{"compound": "bixbyite In2O3", "system": "Os on the In site (Os_{In}), charge +3, spin 1, on the In site with 6 O at a mean 2.19 Å, about C2 symmetry, nucleus: Os with 6 O at 1.85 to 2.08 Å, part of the defect and with the most spin", "method": "PBEsol on HSE06 geometries", "remark": "transition-metal guests' couplings missed their lab check; the orbital term is left out, and may be large; the isotropic part lacks core polarization", "¹⁸⁹Os anisotropic hyperfine parameter b (A_∥ = a + 2b) [MHz]": 24.1}
{"compound": "rutile TiO2", "space_group": "P4_2/mnm", "system": "Os on the Ti site (Os_{Ti}), charge +1, spin 3/2, about D2h symmetry, nucleus: Os with 6 O at 1.94 to 1.96 Å, part of the defect and with the most spin", "method": "PBEsol on HSE06 geometries", "remark": "transition-metal guests' couplings missed their lab check; the orbital term is left out, and may be large; the isotropic part lacks core polarization", "¹⁸⁹Os anisotropic hyperfine parameter b (A_∥ = a + 2b) [MHz]": -2.94}
{"compound": "β-Ga2O3", "space_group": "C2/m", "system": "Os on the Ga site (Os_{Ga}), charge +2, spin 3/2, on the Ga site with 6 O at a mean 2.00 Å, about Cs symmetry, nucleus: Os with 6 O at 1.92 to 2.00 Å, part of the defect and with the most spin", "method": "r2SCAN on HSE06 geometries", "remark": "transition-metal guests' couplings missed their lab check; the orbital term is left out, and may be large; the isotropic part lacks core polarization; in a test radical the isotropic part was over 25% off the all-electron value", "¹⁸⁹Os anisotropic hyperfine parameter b (A_∥ = a + 2b) [MHz]": 1.46}